Compound & Space group & Case & Theory & Remark & Result \\
\hline
α-aluminium oxide & R-3c, no. 167 & Ga$_{\mathrm{Al}}$–F$_{\mathrm{O}}$ pair, charge 0, spin 1/2, about C1 symmetry, nucleus: O with 3 Al at 1.82 to 1.94 Å and 1 Ga at 1.93 Å, 1.93 Å from the atom with the most spin & HSE06 & this charge is never the stable one & ¹⁷O isotropic hyperfine coupling constant -106 MHz; axial component of the ¹⁷O hyperfine tensor, (A∥ − A$_{iso}$)/2 -13.3 MHz; nuclear quadrupole coupling constant of ¹⁷O 2.50 MHz; EFG asymmetry (V$_{xx}$ − V$_{yy}$)/V$_{zz}$ 0.23; N↑ − N↓ in the atom's Voronoi cell 0.085 electrons; N$_{s}$↑ − N$_{s}$↓ in the atom's PAW sphere 0.012 electrons \\
hafnon (hafnium orthosilicate) & - & V$_{\mathrm{Hf}}$–P$_{\mathrm{Si}}$ pair, charge 0, spin 1/2, about C1 symmetry, nucleus: O with 1 Si at 1.61 Å and 2 Hf at 2.12 to 2.28 Å, 2.75 Å from the atom with the most spin & DD-PBE0 on HSE06 geometries & this charge is never the stable one & ¹⁷O isotropic hyperfine coupling constant -1.18 MHz; axial component of the ¹⁷O hyperfine tensor, (A∥ − A$_{iso}$)/2 -3.88 MHz; nuclear quadrupole coupling constant of ¹⁷O -2.90 MHz; N↑ − N↓ in the atom's Voronoi cell 0.019 electrons \\
monoclinic hafnium dioxide & P2$_{1}$/c, no. 14 & In$_{\mathrm{Hf}}$–F$_{\mathrm{O}}$ pair, charge +1, spin 1/2, on the O site with 3 Hf at a mean 2.08 Å, about C1 symmetry, nucleus: O with 3 Hf at 2.04 to 2.19 Å, 2.77 Å from the atom with the most spin & PBEsol on HSE06 geometries & - & ¹⁷O isotropic hyperfine coupling constant -5.30 MHz; axial component of the ¹⁷O hyperfine tensor, (A∥ − A$_{iso}$)/2 -11.2 MHz; N↑ − N↓ in the atom's Voronoi cell 0.072 electrons \\
monoclinic ZrO2 & P21/c & Al on Zr's site next to Sc on Zr's site, charge -1, spin 1/2, about C1 symmetry, nucleus: O with 1 Al at 1.86 Å and 2 Zr at 2.04 to 2.16 Å, 2.66 Å from the atom with the most spin & HSE06 & this charge is never the stable one & ¹⁷O isotropic hyperfine coupling constant -6.48 MHz; axial component of the ¹⁷O hyperfine tensor, (A∥ − A$_{iso}$)/2 -5.31 MHz; nuclear quadrupole coupling constant of ¹⁷O -1.03 MHz; EFG asymmetry (V$_{xx}$ − V$_{yy}$)/V$_{zz}$ 0.33; N↑ − N↓ in the atom's Voronoi cell 0.029 electrons; N$_{s}$↑ − N$_{s}$↓ in the atom's PAW sphere 0.001 electrons \\
β-gallia & - & Zn$_{\mathrm{Ga}}$–Al$_{\mathrm{Ga}}$ pair, charge +1, spin 1, on the Ga site with 4 O at a mean 1.84 Å and the Ga site with 6 O at a mean 2.00 Å, about C1 symmetry, nucleus: O with 3 Ga at 1.86 to 2.01 Å, 2.41 Å from the atom with the most spin & PBEsol on HSE06 geometries & - & ¹⁷O isotropic hyperfine coupling constant -15.8 MHz; axial component of the ¹⁷O hyperfine tensor, (A∥ − A$_{iso}$)/2 -19.0 MHz; nuclear quadrupole coupling constant of ¹⁷O 1.41 MHz; N↑ − N↓ in the atom's Voronoi cell 0.239 electrons \\
HfZrO4 & Pc & N on O's site next to Sc on Hf's site, polar orthorhombic phase, Hf and Zr in alternate (001) planes, charge +1, spin 1/2, on the O site with 2 Hf and 1 Zr at a mean 2.11 Å, about C1 symmetry, nucleus: O with 1 N at 1.39 Å, 1 Hf at 2.20 Å, 1 Sc at 2.27 Å and 1 Zr at 2.44 Å, 1.39 Å from the atom with the most spin & r²SCAN on HSE06 geometries & in a test radical the isotropic part was over 25% off the all-electron value & ¹⁷O isotropic hyperfine coupling constant -23.4 MHz; axial component of the ¹⁷O hyperfine tensor, (A∥ − A$_{iso}$)/2 -22.7 MHz \\
alpha-quartz silicon dioxide & - & Zr$_{\mathrm{Si}}$–C$_{\mathrm{O}}$ pair, charge +1, spin 1/2, about C1 symmetry, nucleus: O with 1 Si at 1.61 Å and 1 Zr at 1.93 Å, 2.8 Å from the atom with the most spin & r²SCAN on HSE06 geometries & a lower, rearranged state exists; in a test radical the isotropic part was over 25% off the all-electron value & ¹⁷O isotropic hyperfine coupling constant -11.6 MHz; axial component of the ¹⁷O hyperfine tensor, (A∥ − A$_{iso}$)/2 -5.37 MHz \\
cubic yttrium(III) oxide & - & O$_{\mathrm{i}}$–H$_{\mathrm{i}}$ pair, charge 0, spin 1/2, about C1 symmetry, nucleus: O with 1 O at 2.23 Å and 4 Y at 2.25 to 2.35 Å, 2.23 Å from the atom with the most spin & PBEsol on HSE06 geometries & this charge is never the stable one & ¹⁷O isotropic hyperfine coupling constant -46.6 MHz; axial component of the ¹⁷O hyperfine tensor, (A∥ − A$_{iso}$)/2 -51.2 MHz; nuclear quadrupole coupling constant of ¹⁷O -4.87 MHz; N↑ − N↓ in the atom's Voronoi cell 0.334 electrons \\
rutile germanium oxide & - & V$_{\mathrm{O}}$–V$_{\mathrm{O}}$ pair, charge +1, spin 1/2, about C2h symmetry, nucleus: O with 3 Ge at 1.86 to 1.97 Å, 1.97 Å from the atom with the most spin, mean of 4 alike & DD-PBE0 on HSE06 geometries & - & ¹⁷O isotropic hyperfine coupling constant -52.1 MHz; axial component of the ¹⁷O hyperfine tensor, (A∥ − A$_{iso}$)/2 -7.23 MHz; nuclear quadrupole coupling constant of ¹⁷O 7.33 MHz; N↑ − N↓ in the atom's Voronoi cell 0.045 electrons \\